{"compound": "OH-terminated amorphous WO3 (4.1 groups/nm², a model for natively oxidized W) compared to OH-terminated amorphous SiO2 (4.1 groups/nm²)", "system": "initial uptake of bis(acetylacetonato)dicarbonylruthenium with no inhibitor, precursor partial pressure 10 Pa", "method": "transition-state theory on HSE06-D3(BJ)//r2SCAN+rVV10 (no better than guessing on published processes)", "remark": "r2SCAN+rVV10 missed its lab check on sticking probabilities; first steps on ideal surfaces, not a film's selectivity; one patch of a glass that a learned potential made; the limits are for a further step that takes 1 s or no time; the slab has a lower form; this approach missed its lab check on selectivity; uptake on SiO2 is rough; uptake on oxidised W may be too high", "lower limit of log10 of the uptake rate on oxidised W over that on SiO2 (150 °C)": 3.4, "upper limit of log10 of the uptake rate on oxidised W over that on SiO2 (150 °C)": 10.3}